First-principles data

Q: What does DFT-PBEsol give for Cr substituting for W (site 1 of 2) in MgW4Ir5 [P4/mmm] (1 in 16)?
A: The substitution energy is 0.31 eV.

Task: estimate the MACE-MPA-0 (machine-learned potential) result for sodium substituting for silicon (Na_Si) in fluorite-type cobalt disilicide [#225] (1 out of 16).
Answer: substitution energy 2.94 eV

Task: estimate the MACE-MPA-0 (machine-learned potential) result for silver substituting for copper (Ag_Cu) in cesium copper tribromide [#20] (1 out of 8).
Answer: substitution energy 0.04 eV

Task: estimate the DFT-r2SCAN result for barium substituting for tungsten (Ba_W) in Al5W [#182] (1 out of 8).
Answer: substitution energy 6.26 eV

Q: What does DFT-PBEsol give for Si substituting for Sb (site 3 of 4) in In5Al2Sb7 [Imm2] (1 in 14)?
A: The substitution energy is 0.94 eV.

Q: What does SevenNet-l3i5 (machine-learned potential) give for fluorine substituting for oxygen (F_O) (next to 2 Ta) in Ta2Ba3NaO9 [#164] (1 out of 18)?
A: The substitution energy is -3.28 eV.

Task: estimate the DFT-HSE06 result for Zr substituting for Hf (14-fold site) in Hf4NiGe4 [C2/m] (1 in 12) (remark: doubtful: it includes the strain energy of another functional's geometry).
Answer: substitution energy -0.33 eV

Task: estimate the MS1 result for bismuth substituting for arsenic (Bi_As) in Pd2CaPAs [#107] (1 out of 9) (remark: doubtful: it includes the strain energy of another functional's geometry).
Answer: substitution energy 1.04 eV